First-principles data

MACE-MPA-0 (machine-learned potential) run on Ti3Nb2Cr2 (C2/m) finished: min. optical phonon freq. at Γ (imag. as negative) = 90.60 1/cm
LDA run on Mg2Co3Ga (R-3m, rhombohedral) finished: density of states within about 0.2 eV of the Fermi energy = 1.052 states/eV per atom, degree of spin polarisation around EF = -56.59 %, maximum site-projected spin moment = 1.167 Bohr magnetons
PET-OMat-S (machine-learned potential) run on Ti4CuTe8 (F-43m, cubic) finished: polycrystalline shear modulus in the Voigt-Reuss-Hill approximation = 18.94 GPa, polycrystalline Young's modulus (Hill) = 48.98 GPa, second-order elastic constant C11 = 65.10 GPa, second-order elastic constant C12 = 26.58 GPa, second-order elastic constant C44 = 18.73 GPa, Hill-averaged Poisson ratio = 0.293
r2SCAN run on Tm3PbB (Pm-3m, cubic) finished: V/N = 25 Å^3/atom
SevenNet-0 (machine-learned potential) run on LiYbRhSb (F-43m, cubic) finished: ΔEf = -0.8 eV/atom
r²SCAN+D3(BJ) run on C4H12F2CuN20 (P4nc, tetragonal) finished: ΔEf = -0.1 eV/atom
PBEsol run on CsOsF6 (caesium hexafluoroosmate(V)) (R-3m, rhombohedral) finished: second-order elastic constant C44 = 2.80 GPa, maximum site-projected spin moment = 2.167 Bohr magnetons
r2SCAN run on Mn2FeCoC4 (I-4, tetragonal), constrained to the Mn2FeCoN4 lattice finished: computed band gap = 0.0 eV